First-principles data

| crystal | space group | case | method | remark | result |
|---|---|---|---|---|---|
| Al$_3$In$_4$P$_3$As$_4$ | P1, triclinic | neutral antisite As on the In sublattice (site 2 of 4), 42-atom cell | r2SCAN meta-GGA | - | calculated largest gap near E$_F$ 0.717 eV; calculated E$_{LUMO}$ − E$_{HOMO}$ 0.717 eV |
| RuTaBa$_2$O$_6$ | Fm$\bar{3}$m, cubic | In replacing Ta, 1 in 4 | DFT (PBEsol) | - | ΔE$_{sub}$ 5.82 eV |
| WNb$_2$TaS$_8$ | P$\bar{6}$m2, hexagonal | neutral Ta-site vacancy, 48-atom cell | optB88-vdW | - | electronic density of states near the Fermi level (within about 0.4 eV) 0.515 states/eV per atom |
| In$_2$ZnSe$_3$S | Cm, monoclinic | - | HSE06 hybrid DFT | - | formation energy -0.73 eV atom⁻¹ |
| SnC2O4 | C2/c | P substituting for C, 1 in 12 | HSE06 hybrid DFT | - | calculated E$_{LUMO}$ − E$_{HOMO}$ 1.586 eV; net μ$_{spin}$ per cell 1 μB; largest single-site spin moment (m$_{max}$) 0.111 μB |
| NiLaSiN | P4/nmm, tetragonal | (100) facet, 7.6 Å film | DFT (PBEsol) | - | specific surface energy 1.65 J/m2 |
| Cs6AgAu3I2 | C2 | - | WC | doubtful: it includes the strain energy of another functional's geometry | ΔE$_{mix}$ vs. C2/c Cs$_3$Au$_2$I and C2/c Cs$_3$Ag$_2$I 0.227 meV atom⁻¹ |
| ordered Mg$_{0.8}$Zn$_{0.2}$Y | P4/mmm, tetragonal | Ca replacing Y (site 2 of 3), 5% Ca | r2SCAN meta-GGA | - | electronic density of states near the Fermi level (within about 0.4 eV) 0.922 states/eV per atom |